compound & symmetry & theory & remark & result \\
\hline
Sc$_{4}$Zr$_{2}$C$_{3}$S$_{3}$ & C2/c, #15 & r2SCAN & - & mean Bader basin volume (Sc) 9.9 Å³; mean Bader basin volume (Zr) 12.5 Å³; mean Bader basin volume (C) 17.2 Å³; mean Bader basin volume (S) 22.8 Å³ \\
Ni$_{4}$TiS$_{4}$ & I$\bar{4}$2m, #121 & r2SCAN & - & energy of formation -0.6 eV/atom \\
V$_{6}$CrNi & Cmmm, #65 & r2SCAN & - & site moments (Cr) -0.08 μB; site moments (Ni) 0.25 μB \\
C$_{14}$H$_{24}$Br$_{3}$CoN$_{4}$ & P$\bar{1}$, #2 & r²SCAN+rVV10 & - & hole mass (at 4° from [11−1]) 0.75 m_e; hole mass (at 19° from [101]) 7.9 m_e; hole mass (at 7° from [1−10]) 27 m_e \\
BaPt$_{6}$B$_{4}$ & P$\bar{3}$m1, #164 & r2SCAN & - & calculated band gap 0.0 eV \\
TiNbSb & Pnma, #62 & r2SCAN & - & calculated band gap 0.0 eV \\
YCr$_{2}$O$_{6}$ & P$\bar{3}$1m, #162 & r²SCAN+U & - & states at the Fermi level 0.28 per eV per atom \\
ZrV3O9 & Cc & r²SCAN+U & - & elastic constant (C44) 16.3 GPa; elastic constant (C55) 33.5 GPa; elastic constant (C66) 33.9 GPa; elastic constant (C15) -6.4 GPa; elastic constant (C25) 5.3 GPa; elastic constant (C35) 9.8 GPa \\
Mg$_{3}$MnI$_{8}$ & R$\bar{3}$m, #166 & r²SCAN+U+rVV10 shifted to the HSE06 gap & - & refractive index at 589 nm (across c) 2.16; refractive index at 589 nm (along c) 2.11 \\
La4Pt3Cu & Pmm2 & r2SCAN & - & colour CIELAB (L*) 71; colour CIELAB (a*) 2; colour CIELAB (b*) -1; colour CIELAB (C*) 2 \\
YAg5Al2 & Immm & r2SCAN & - & absorption of a small sphere in water (400 to 700 nm) 27 μm²/μm³; absorption of a small sphere in water (700 to 1350 nm) 3.9 μm²/μm³ \\
YScAgZn & F$\bar{4}$3m, #216 & r2SCAN & - & plasma frequency 4.62 eV; rms Fermi velocity 4.86 ×10⁵ m/s; resistivity times mean free path 11.8 ×10⁻¹⁶ Ω m² \\
BaInSi & P6$_{3}$/mmc, #194 & r2SCAN & - & resistivity times mean free path along worst axis 30.5 ×10⁻¹⁶ Ω m² \\
La$_{3}$Pd$_{7}$Au$_{2}$ & R$\bar{3}$m, #166 & r2SCAN & - & permittivity at 633 nm (ε1) 0.08; permittivity at 633 nm (ε2) 21 \\
Sm$_{3}$NiSi$_{2}$ & Pnma, #62 & r2SCAN & - & volume 23 Å³/atom \\
olivine-type sodium lutetium germanate & - & r²SCAN + SOC & - & valence spin splitting 0.00 meV; valence spin splitting coefficient α 0.00 eV Å; conduction spin splitting 0.00 meV; conduction spin splitting coefficient α 0.00 eV Å \\
Y6AlTe5 & C2/m & r²SCAN+rVV10 & - & wavelength (dip in reflectance) 420 nm; reflectance (dip in reflectance) 23 % \\
Ta3NiB7 & Cmcm & r2SCAN & - & mean interband ε2 from 800 to 2500 nm 39 \\
C$_{9}$H$_{11}$BO$_{4}$ & P$\bar{1}$, #2 & r²SCAN+rVV10 & - & bulk over shear modulus 1.98; longitudinal sound speed 4.14 km/s; transverse sound speed 2.27 km/s; mean sound speed 2.53 km/s; Debye temperature 370 K; minimum lattice thermal conductivity 1.2 W/(m K) \\
Sr$_{2}$Rh$_{3}$PdSn$_{4}$ & P$\bar{4}$m2, #115 & r2SCAN & - & permittivity at 633 nm (ε1) -7.4; permittivity at 633 nm (ε2) 11 \\
TaNbGe & Pnma, #62 & r2SCAN & - & elastic constant (C11) 335 GPa; elastic constant (C12) 168 GPa; elastic constant (C13) 102 GPa; elastic constant (C22) 278 GPa; elastic constant (C23) 134 GPa; elastic constant (C33) 361 GPa \\
Cs$_{2}$KTiF$_{6}$ & Immm, #71 & r²SCAN+U & - & nearest neighbours (Ti–F) 1.97 Å; nearest neighbours (K–F) 2.57 Å; nearest neighbours (Cs–F) 3.20 Å \\
MgAu$_{2}$Zn$_{4}$ & R$\bar{3}$m, #166 & r2SCAN & - & interband ε2 (0.5 eV) 103; interband ε2 (0.75 eV) 46; interband ε2 (1 eV) 32; interband ε2 (1.25 eV) 16; interband ε2 (1.5 eV) 11; interband ε2 (2 eV) 9.2 \\
RbSrPS$_{4}$ & P2$_{1}$/m, #11 & r²SCAN+rVV10 & - & mean Bader charge (Rb) 0.84 e; mean Bader charge (Sr) 1.56 e; mean Bader charge (P) 1.61 e; mean Bader charge (S) -1.00 e \\
LiSiB$_{6}$ & Cmce, #64 & r2SCAN & - & bulk over shear modulus 1.12; longitudinal sound speed 12.5 km/s; transverse sound speed 7.98 km/s; mean sound speed 8.77 km/s; Debye temperature 1264 K; minimum lattice thermal conductivity 3.7 W/(m K) \\
Sc$_{2}$RhSi$_{2}$ & C2/m, #12 & r2SCAN & metallic, and in good metals electrons carry most of the heat & bulk over shear modulus 1.68; longitudinal sound speed 6.92 km/s; transverse sound speed 3.99 km/s; mean sound speed 4.43 km/s; Debye temperature 513 K; minimum lattice thermal conductivity 1.3 W/(m K) \\
Ga$_{2}$VBr$_{8}$ & C2/m, #12 & r²SCAN+U+rVV10 shifted to the HSE06 gap & - & refractive index at 589 nm (along b) 1.88; refractive index at 589 nm (at 39° from a) 1.96; refractive index at 589 nm (at 36° from c) 1.99 \\
CaCuSi & P$\bar{6}$m2, #187 & r2SCAN & - & states at the Fermi level per eV per atom of its element (Ca 3d) 0.32; states at the Fermi level per eV per atom of its element (Cu 3d) 0.15; states at the Fermi level per eV per atom of its element (Si 3p) 0.79 \\
Mg3PtAl3Sn2 & P-62m & r2SCAN & - & unscreened plasma energy of free electrons 4.44 eV; least unscreened plasma energy over polarisations 3.33 eV; lowest plasmon 14.99 eV; sunlight absorbed by an opaque piece 40 %; daylight through a 10 nm film 11 %; width of hyperbolic range 0.12 eV \\
NiGeIrO$_{6}$ & P$\bar{3}$1c, #163 & r²SCAN+U & - & mean electron mass 2.00 m_e \\
TiTe$_{5}$ & Cm, #8 & r²SCAN+rVV10 & - & bulk over shear modulus 1.62; longitudinal sound speed 2.67 km/s; transverse sound speed 1.55 km/s; mean sound speed 1.72 km/s; Debye temperature 164 K; minimum lattice thermal conductivity 0.33 W/(m K) \\
KMo$_{2}$P$_{3}$O$_{14}$ & P2$_{1}$, #4 & r2SCAN & - & nearest neighbours (P–O) 1.49 Å; nearest neighbours (Mo–O) 1.69 Å; nearest neighbours (K–O) 2.67 Å \\